Calculated properties

crystal; system; theory; remark; initial-state ΔBE(O 1s) vs. the O mean in the defect-free film [eV]; initial-state O 1s core-level binding energy shift relative to the same atom in the defect-free structure [eV]
amorphous Ga-Zn oxide (Ga:Zn = 2:1); "O atom (bonded to 2 Ga and 1 Zn; 3.80 Å from the defect) at an O vacancy (charge +2; the missing O was bonded to 2 Ga and 1 Zn; nearest metals Zn at 1.7 Å, Ga at 2.2 Å, Ga at 2.6 Å, Ga at 3.1 Å and Zn at 3.1 Å)"; DFT (r2SCAN); "not checked against measurements; a learned potential made the glass; includes a lasting rearrangement of the glass; without the cell's charged background, about 0.2 eV higher per unit of positive charge; with the core hole its sign may differ"; -0.14; -0.48